Computed values

formula  space group  method  lowest Γ-point phonon frequency excluding acoustic modes (imaginary reported as negative) [cm^-1]
SnGa4As2Se  I-42m, No. 121  r²SCAN  68.56